Simulation summary

ScNbO4 (010) [P2/c]/CuInSe2 (101) [I-42d] was studied in r²SCAN+rVV10 with HSE06 band edges, where its valence offset (film less substrate) equals -2.64 eV and its conduction offset (film less substrate) equals 1.75 eV.
Within r²SCAN+rVV10 with HSE06 band edges, P6/mmm CoSn(10-10) on I-42d AgGaS2(110) (remark: this method failed a lab check: a barrier's change between two metals on one substrate) is found to have an electron barrier of 0.729 eV and a hole barrier of 1.54 eV.